Calculated properties

Q: What does HSE06 hybrid DFT give for tin incorporated on the palladium sublattice (Sn_{Pd}) (site 1 of 2) in D022 Pd3Nb [I4/mmm] (substitution level 1/27)?
A: The energy of substitution is 0.2 eV.

Task: estimate the optB88-vdW result for MoWSi2C4 [P3m1].
Answer: density of states N(E) averaged over approximately E_F ± 0.2 eV 0.445 states/eV per atom

Q: What does HSE06 hybrid DFT give for In2BP3(100) [I-4m2] (7.5 Å thick film) (remark: doubtful: it includes the strain energy of another functional's geometry)?
A: The γ_surf is 0.5 J m⁻².

Q: What does r2SCAN+rVV10 give for a free-standing 2D crystal of NiCo2Te6 [P-31m] (2 layers thick)?
A: The work function is 4.9 eV.